Computed values

- the transition state of the gas-phase ligand exchange BBr(CH2CH3)2 + Zn(C2H5)2 → B(CH2CH3)3 + Zn(C2H5)Br, singlet path: ωB97X-D3(BJ) forming Zn–Br bond length 2.72 Å, MBO(Zn···Br) for the bond being formed 0.25